First-principles data

Formula & Symmetry & System & Theory & Remark & Surface formation energy [J/m^2] \\
\hline
Zn$_2$BeSeTe$_2$ & P3m1 & (11-20) surface plane, t$_{film}$ = 8.2 Å & DFT (LDA) & doubtful: it includes the strain energy of another functional's geometry & 0.54 \\
Y2SiS & I41/amd & (101) surface, 10.1 Å film & DFT-PBEsol & - & 1.38 \\